Within TASK on r2SCAN+rVV10 geometries, a shorted capacitor of polar (Pca21) Hf0.5Zr0.5O2 (001) on Ti-ended TiN(111) and under Al(111) (8 cation planes thick, ordered alloy, rock-salt TiN and fcc Al strained to fit the film, abrupt single-domain model, polarization counted from cubic fluorite) (remark: not checked against measurements; the top electrode is strained by up to 6.9%; an electrode reconstructed) is found to have a ΔΦ_Bn (mean of top and bottom interfaces, up minus down polarization) of 0.68 eV. Within HSE06 ΔSCF on r2SCAN+rVV10 geometries, a Cl atom (bonded to Hf, and to Ga of the surface) of intact adsorbed HfCl4 on pristine In₀.₅Ga₀.₅As (110) facet (coverage 0.69 per nm²) (remark: not checked against measurements; the alloy is an ordered stand-in) is found to have a chemical shift ΔE_b of the chlorine 2p3/2 binding energy relative to chlorine bonded to hafnium in HfCl₄ vapour of -2.37 eV. Within HISS, S on O's site next to interstitial H in β-Ga2O3 [C2/m] (on the O site with 3 Ga neighbours at a mean 1.91 Å, net spin 1 μB at charge +2 and 0 μB at charge +1) (remark: one charge is never the lowest (negative U); the pair isn't bound at some charges; the host also self-traps holes; such barriers missed their lab check, and real ones can be far lower) is found to have a classical activation energy for hole capture at charge +1, from the CC diagram of 0.01 eV and a Marcus hole-capture barrier, q = +1 of 0.01 eV. A Si dangling bond (backed by two Si and one Ge, a model of the Pb1 centre) near the interface of SiO₂ on Si₀.₅Ge₀.₅(001) strained to the silicon lattice (1.0 Å into the Si0.5Ge0.5 from interface 1, total charge 0, reaction: Si• + H2O → Si-OH + H) was studied in HISS + transition-state theory with a kT/h prefactor (remark: one path at one site in one model; the bonds that change differ from those named; the released atom ends up bonded, not free; an end point may not be fully relaxed; the products have a lower arrangement; the end differs between HSE06 and r2SCAN; not checked against measurements), where its decadic logarithm of the ZPVE-corrected rate constant of the reverse reaction in s⁻¹ at 125 °C equals -3.4 and its decadic logarithm of the ZPVE-corrected rate constant of the reverse reaction in s⁻¹ at 400 °C equals 3.5. Within HISS + one-dimensional multiphonon theory with HSE06 coupling, the Al–Zn complex (Al_Ga–Zn_Ga) in wurtzite GaN [P6₃mc] (net spin 1 μB at charge 0 and 0 μB at charge -1) (remark: from an extrapolated curve; other routes probably dominate; such values missed their lab check badly, and real capture can be far faster) is found to have a direct multiphonon hole capture cross-section at 300 K, charge state -1 of 1.3e-15 cm². Within B2GP-PLYP-D3(BJ)//ωB97X-D3(BJ), the gas-phase ion-pair formation e⁻ + Ti(NHtBu)(OMe)3 → Ti(OMe)3⁻ + NHtBu⁺ (rearranged) + e⁻ (remark: not checked against measurements) is found to have a thermochemical threshold at 0 K of 8.38 eV. a free-standing (101) slab of nonpolar orthorhombic (Pbcn) HfO₂ with 8 cation layers (indexed on a 4.9 × 5.7 × 5.2 Å cell, bare) was studied in PBEsol on r2SCAN+rVV10 geometries (remark: not checked against measurements; it may have no barrier to the lower form; only metastable), where its surface energy σ (mean of both faces) equals 1.6 J m⁻², its total energy relative to the bulk m-phase (P21/c) equals 632.7 meV per cation and its magnitude of the vacuum-level offset between the two faces equals 0.00 eV. cubic BeTe [F4̄3m] (in shear on (111) along [1-10], other stresses relaxed) was studied in PBEsol, where its true shear stress at a shear strain of 1.4% equals 0.48 GPa, its true shear stress at a shear strain of 3.5% equals 1.20 GPa, its true shear stress at a shear strain of 7% equals 2.34 GPa, its true shear stress at a shear strain of 10.5% equals 3.39 GPa, its true shear stress at a shear strain of 14% equals 4.32 GPa and its true shear stress at a shear strain of 17.5% equals 5.11 GPa. The band of the bend of OH bonded to Ga (one mode per cell) at the reacting site after the step O-H* + Si(OEt)4 → O-Si(OEt)3* + EtOH on amorphous InGaZnO₄ slab bearing 6.9 OH per square nanometer of surface (1.2 nm² cell) was studied in rev-vdW-DF2 (remark: not checked against measurements; one small patch, and a learned potential made the glass; the product may have lower forms), where its IR band intensity per simulation cell (electric field along the surface normal) equals 32 km/mol. Within optB88-vdW//rev-vdW-DF2, the elementary step SiHF₃* → SiF₃* + H* at the Co/Si-terminated (110) surface of CoSi₂ (remark: not checked against measurements) is found to have a ΔE_r (each adsorbed species calculated separately) of -0.65 eV. Within HSE06-D3//r2SCAN+rVV10, MoCl₅ adsorbed on low-cristobalite SiO₂(101) with a surface Si–CH₃ density of 4.9 nm⁻² (coverage 0.61 per nm², intact) (remark: not checked against measurements; at best metastable, as a reacted form is lower in r2SCAN+rVV10) is found to have an adsorption energy (negative if bound) of -0.53 eV. Within CCSD(T) with measured sublimation enthalpies, conversion of one W(CH₃)₆(g) with 6 H₂O(g) to W(s), releasing 6 CO(g) and 15 H₂(g) is found to have an enthalpy of reaction at 298 K of 5.46 eV.